Calculations on a Si–B defect pair (Si_{Al}–B_{Al}) in AlN (charge 0, spin 1/2, about C1 symmetry, nucleus: B with 3 N at 1.59 Å and 1 Al at 2.46 Å, part of the defect and with the most spin) with r2SCAN on HSE06 geometries (remark: in a test radical the isotropic part was over 25% off the all-electron value) yield a ¹¹B Fermi contact term A_iso of 134 MHz and a dipolar hyperfine coupling T of ¹¹B (A∥ = a_iso + 2T) of 34.0 MHz.

With HSE06, we obtain for a vacancy–Si defect pair (V_{N}–Si_{B}) in cubic BN (charge 0, spin 1, about C3v symmetry, nucleus: B with 4 N at 1.56 to 1.58 Å, 4.66 Å from the atom with the most spin, mean of 3 alike) (remark: in a test radical the isotropic part was over 25% off the all-electron value) a ¹¹B Fermi contact term A_iso of 2.98 MHz and a dipolar hyperfine coupling T of ¹¹B (A∥ = a_iso + 2T) of 0.53 MHz.